First-principles data

| Compound | Case | Theory | Remark | Gain of s electrons in the atom's sphere (relative to the same atom without the defect) |
|---|---|---|---|---|
| amorphous gallium zinc oxide with an atomic Ga:Zn ratio of 1:2 | Ga atom (with a share of the trapped electrons; neighbours O at 1.89, 1.93 and 1.96 Å; nearest metal Ga at 2.52 Å; 1.64 Å from the defect) at an O vacancy with one H 2.8 Å away (charge -1; as H on metal; the missing O was bonded to 3 Ga; the metals nearest to the vacant site are Ga at 1.5 Å, Ga at 1.6 Å, Ga at 2.5 Å, Zn at 3.3 Å and Zn at 3.7 Å) | r2SCAN | a learned potential made the glass; metals trap two of the electrons, and in HSE06 such forms are almost never as stable as charge +1 | 0.10 |